Task: estimate the MEAM (force field) result for wurtzite AlN [P63mc] (-4.5% biaxial strain in the (11-20) plane, other dimensions held).
Answer: energy relative to the unstrained structure 73.67 meV/atom and average in-plane normal stress (+ tensile, − compressive) -27.49 GPa

Q: What does DFT (PBEsol) give for La₂CCl [R-3m]?
A: The formation enthalpy is -1.08 eV per atom.

Task: estimate the PBE+D3(BJ) result for cubic cesium lead bromide [Pm-3m] (remark: doubtful: it includes the strain energy of another functional's geometry).
Answer: formation enthalpy -1.49 eV per atom

Q: What does PET-MAD-S 1.6 (machine-learned potential) give for TaMoC₂ [P4/mmm] ([110] axis strained uniaxially by +2%)?
A: The energy relative to the unstrained structure is 6.923 meV/atom and the uniaxial stress (tension positive) is 10.15 GPa.

Task: estimate the DFT-LDA result for Fe₃IrPt₃Ni₅ [Pmmm] (remark: doubtful: it includes the strain energy of another functional's geometry).
Answer: formation enthalpy -0.03 eV per atom

Q: What does PET-OMat-S (machine-learned potential) give for GaScN₂ [P-4m2]?
A: The formation enthalpy is -1.01 eV per atom.

Task: estimate the LAK result for CuGe₂ [I4/mmm] (remark: doubtful: it includes the strain energy of another functional's geometry).
Answer: total-energy difference E − E_Fmmm 98.62 meV/atom

Q: What does PET-OMat-S (machine-learned potential) give for In₃AlAsSb₃ [R3m]?
A: The Voigt–Reuss–Hill shear modulus is 12.47 GPa, the Young's modulus E in the Hill approximation is 34.56 GPa, the elastic stiffness c11 is 70.24 GPa, the elastic stiffness c12 is 35.30 GPa, the elastic stiffness c13 is 45.51 GPa and the elastic stiffness c33 is 61.99 GPa.